Simulation summary

[r2SCAN+rVV10] initially unpassivated aluminum (111) surface with fluorine adsorbed to an areal density of 7.3 atoms/nm², 0.83 nm² supercell (remark: a rebuilt layer, which a real surface needn't reach; from a provisional projection): avg. F-Al ICOHP (added F bonded to 2 Al, ≥1 of them over 0.6 Å above it) = -4.57 eV, mean ICOBI per F–Al bond for added F coordinated to 2 Al and lying more than 0.6 Å below at least one of them = 0.36
[r2SCAN+rVV10] hydroxylated α-Al2O3(0001) with 15.3 bridge-bonded OH per nm², after HF adsorption of 4.4 per nm², 1.37 nm² supercell (remark: a rebuilt layer, which a real surface needn't reach; from a provisional projection): average ICOHP of the F-Al bonds for added F coordinated to 2 Al = -4.91 eV, mean ICOBI per F–Al bond, added F with 2 Al neighbours = 0.34
[r2SCAN+rVV10] AlN(10-10), with one OH on each top Al and one H on each top N, after adsorbing 4.3 HF per nm², 0.93 nm² supercell (remark: a rebuilt layer, which a real surface needn't reach; from a provisional projection; the starting surface has a lower form): average ICOHP of the F-Al bonds for added F coordinated to 1 Al = -7.13 eV, mean ICOBI per F–Al bond, added F with 1 Al neighbours = 0.55